formula	case	functional	shortest distance from the molecule's O to the surface's Zr [Å]	shortest distance from the molecule's H to the surface's O [Å]	net Bader charge of the adsorbed molecule [e]
hydroxylated monoclinic ZrO2 (-111) surface with a bridging OH density of 4.5 nm⁻²	acetylacetone (enol) adsorbed, 1.33 nm² supercell	r²SCAN+rVV10	2.39	2.17	0.01